Computed values

At the r²SCAN level, fluorine substituting for oxygen in amorphous indium gallium zinc oxide (In:Ga:Zn = 4:1:1) (remark: a learned potential made the glass; not checked against measurements; the sites that gave a value needn't be typical) shows a σ(ΔE_rxn) over sites for filling V_O from ½F₂ (q = +2 → +1, EF = EC) of 0.37 eV.